Simulation summary

## PbSnO2S (I4mm)
PBE results
electronic density of states near the Fermi level (within about 0.2 eV): 0.409 states/eV per atom